Simulation summary

| compound | system | functional | remark | result |
|---|---|---|---|---|
| O dangling bond (backed by two Hf) with F in place of the O near the interface of amorphous HfO2 on monolayer WSe2 | 1.5 Å deep in a-HfO2, measured from interface 1 | HSE06+D3(BJ) | one site in one model; not checked against measurements | passivation reaction energy (negative if exothermic) exchanging atoms with F2 molecules and O2 molecules (Fermi level at mid-gap of monolayer WSe2) -1.41 eV |
| bare (0001) face of cobalt | MoCl5 adsorbed on a full inhibitor layer of 3-hexyne (bound by hexyne → C6H9* + ½ H2; 3.4 per nm²), less one molecule per cell,, surface cell area 1.47 nm² | transition-state theory on optB88-vdW//r²SCAN+rVV10 | not checked against measurements; with estimated vibrations | Arrhenius activation energy for molecular desorption (400 °C) 2.28 eV; log10 of the rate coefficient for molecular desorption in s⁻¹ at 250 °C -4.1; log10 of the rate coefficient for molecular desorption in s⁻¹ at 400 °C 0.8; log10 of the rate coefficient for molecular desorption in s⁻¹ at 550 °C 3.9 |
| aqueous cleavage of the Si-O bond of Si(OH)2(O⁻)-OSiH3 (a cluster model of SiO2 in an alkali) by F⁻ | 3 extra explicit H2O, [etchant] = 1 M, associative pathway | r²SCAN-D4/SMD//B3LYP-D4 | this method missed its lab check; continuum solvation is poor at so high a charge | Gibbs energy change ΔG for forming the prereaction complex from the separated reactants at 25 °C 1.2 kJ/mol; ΔG of TS1 for Si-F bond formation at 25 °C with respect to the separate reactants 50.2 kJ/mol; G_rel of the intermediate (adduct, 25 °C, separated reactants as reference) 39.9 kJ/mol; ΔG_TS2 relative to the free reactants (Si-O breaking, T = 25 °C) 49.7 kJ/mol; relative Gibbs energy of the post-reaction complex (25 °C, separated reactants as zero) 7.9 kJ/mol |
| gas-phase dissociation SiHMe(OEt) → SiMe(OEt) + H | - | r²SCAN-D4//ωB97X-D3(BJ) | not checked against measurements | dissociation energy at 0 K 2.49 eV |